DFT results

According to DFT-r2SCAN, cubic PbVO3 has a reflectance (589 nm) of 23.66 %, an optical constant n at 589 nm of 2.869, an optical constant k at λ = 589 nm of 0.254, an optical constant n at 193 nm of 2.069 and an optical constant k at λ = 193 nm of 1.743.

According to DFT-r2SCAN, CoIrAl2 in I4/mmm has a reflectance (589 nm) of 51.06 %, an optical constant n at 589 nm of 2.703, an optical constant k at λ = 589 nm of 2.895, an optical constant n at 193 nm of 2.705 and an optical constant k at λ = 193 nm of 1.567.

According to DFT-HSE06, Tl3SO3F3 in R3 has a reflectance (589 nm) of 6.523 %, an optical constant n at 589 nm of 1.686, an optical constant k at λ = 589 nm of 0.000, an optical constant n at 193 nm of 1.451 and an optical constant k at λ = 193 nm of 0.696.

At the DFT-PBEsol level, Ag3GeS4 in Pmn2_1 (ε_[001] = +1%, uniaxial) shows a reflectance (589 nm) of 19.32 %, an optical constant n at 589 nm of 2.517, an optical constant k at λ = 589 nm of 0.330, an optical constant n at 193 nm of 2.211 and an optical constant k at λ = 193 nm of 1.579.